First-principles data

With HSE06, we obtain for the (B_Si–S_Si) defect complex in c-Si (charge 0, spin 1/2, about C3v symmetry, nucleus: Si with 4 Si at 2.35 to 2.36 Å, 3.41 Å from the atom with the most spin, mean of 3 alike) (remark: probably depends on the cell's size) a net spin on the atom (in its Voronoi cell) of 0.021 electrons, a net s spin on the atom (in its PAW sphere) of 0.004 electrons, a net p spin on the atom (in its PAW sphere) of 0.003 electrons and a net d spin on the atom (in its PAW sphere) of 0.001 electrons. Calculations on interstitial C in 3C-SiC in F-43m (3C polytype, charge 0, spin 1, about D2d symmetry, nucleus: C with 4 Si at 1.85 to 1.90 Å, 2.75 Å from the atom with the most spin, mean of 8 alike) with r2SCAN on HSE06 geometries yield a net spin on the atom (in its Voronoi cell) of 0.030 electrons.